BuNH2 adsorbed on Ru(0001), with a quarter layer of O in hcp hollows (2×2), coverage 0.99 per nm², intact by rev-vdW-DF2 -> min. d(N–Ru), adsorbate N to surface Ru 2.23 Å
N adatom on clean RuO$_{2}$(110), coverage 0.85 per nm² by vdW-DF2 (remark: at best metastable, as a reacted form is lower in r2SCAN+rVV10) -> min. d(N–Ru), adsorbate N to surface Ru 1.63 Å
Co(CO)3(NO) adsorbed on bare RuAl(110), coverage 1.00 per nm², intact by rev-vdW-DF2 (remark: at best metastable, as a reacted form is lower in r2SCAN+rVV10) -> min. d(N–Ru), adsorbate N to surface Ru 1.98 Å